r2SCAN run on FePd₃In (Cmmm), (010) slab finished: surface energy = 1.00 J/m²